Simulation summary

AlBN2 in Pmc21, #26
functional: PET-OMAD-S+D3(BJ) (machine-learned potential)
E_f: -1.25 eV atom⁻¹

ordered SnSe0.2Te0.8 in R-3m, #166
functional: DFT-PBEsol
E_f: -0.32 eV atom⁻¹

Hf3Zr4TaS16 in P3m1
functional: PBE+D3(BJ)
E_f: -1.59 eV atom⁻¹

Y2O3 in R-3c
functional: DFT (LDA)
remark: doubtful: it includes the strain energy of another functional's geometry
E_f: -3.97 eV atom⁻¹
measured: Y2O3 (Ia-3): formation enthalpy -1900 kJ/mol (298 K)

Cu2OSe in P-4m2, #115
functional: MACE-MPA-0 (machine-learned potential)
E_f: -0.34 eV atom⁻¹

NiZnAl4 in I422
functional: MACE-MPA-0 (machine-learned potential)
E_f: -0.22 eV atom⁻¹

Li3Sb in Fm-3m, #225
functional: optB88-vdW
remark: doubtful: it includes the strain energy of another functional's geometry
E_f: -0.69 eV atom⁻¹

BaCaTiNbO6 in Pmmm
functional: DFT-PBE
remark: doubtful: it includes the strain energy of another functional's geometry
E_f: -2.95 eV atom⁻¹

HfGeSi4N8 in I-4, #82
functional: DFT-PBE
E_f: -0.84 eV atom⁻¹

orthorhombic SrZrO3 in Pnma, #62
functional: DFT-PBEsol
remark: doubtful: it includes the strain energy of another functional's geometry
E_f: -3.40 eV atom⁻¹
measured: formation enthalpy -1767.3 kJ/mol (298 K)

Pb3S2Se in C2/m, #12
functional: PET-MAD-S 1.6 (machine-learned potential)
E_f: -0.70 eV atom⁻¹

La9Pd5Pt in P1, #1
functional: DFT-PBEsol
E_f: -0.66 eV atom⁻¹

LaInO3 in R-3c, #167
functional: DFT-PBEsol
E_f: -2.57 eV atom⁻¹

ZnSe2O5 in Pbcn, #60
functional: MACE-MPA-0 (machine-learned potential)
E_f: -1.10 eV atom⁻¹
measured: formation enthalpy -888.3 kJ/mol (298 K, approximate, derived from dissolution enthalpy, acid solution calorimetry)

NbWSe4 in C2/m, #12, 2D sheet, 1L
functional: DFT (LDA)
remark: doubtful: it includes the strain energy of another functional's geometry
E_f: -0.63 eV atom⁻¹

ordered In0.5Ga0.5P0.25As0.5Sb0.25 in Pmm2, #25
functional: DFT-PBE
remark: doubtful: it includes the strain energy of another functional's geometry
E_f: -0.21 eV atom⁻¹

Ga5N2SbAs2 in P1, #1
functional: MS2
remark: doubtful: it includes the strain energy of another functional's geometry
E_f: -0.14 eV atom⁻¹

HfZrSe4 in C2/m
functional: PBE+D3(BJ)
E_f: -1.34 eV atom⁻¹

Ga3Al2P3As2 in R3m
functional: DFT-PBE
remark: doubtful: it includes the strain energy of another functional's geometry
E_f: -0.46 eV atom⁻¹

VPtNi in Imm2
functional: DFT-PBE
E_f: -0.44 eV atom⁻¹

ordered Sc0.4In0.2Al0.1Ga0.3N in Cm, #8
functional: DFT-PBEsol
E_f: -0.96 eV atom⁻¹

Y2CH2 in P-3m1
functional: PET-OMAD-S (machine-learned potential)
E_f: -0.60 eV atom⁻¹

ordered W0.5Mo0.5S2 in Cm, #8
functional: r2SCAN+rVV10
remark: doubtful: it includes the strain energy of another functional's geometry
E_f: -1.01 eV atom⁻¹

TaNb2C3 in Immm, #71
functional: PET-OMAD-S (machine-learned potential)
E_f: -0.65 eV atom⁻¹